monoclinic Sn<sub>3</sub>Ge<sub>7</sub>Si<sub>6</sub> in Cm, P substitutional on Ge (site 2 of 7), 1 in every 14 substituted by HSE06 (remark: doubtful) => substitution energy 0.44 eV
Sc3Sb2S in P-3m1 by HSEsol+SOC => density of states within about 0.2 eV of the Fermi level 0.268 states/eV per atom
triclinic Ba<sub>5</sub>Bi<sub>2</sub>P in P-1, Pb substitutional on Bi, 1 in every 8 substituted by r2SCAN+rVV10 => density of states within about 0.4 eV of the Fermi level 0.515 states/eV per atom
orthorhombic Hf<sub>2</sub>CrN<sub>3</sub> (001) in Immm, t<sub>film</sub> = 9.2 Å by PBEsol => density of states within about 0.2 eV of the Fermi level 0.379 states/eV per atom, spin polarisation near the Fermi level 10.71 %, largest spin moment on one atom 2.257 μB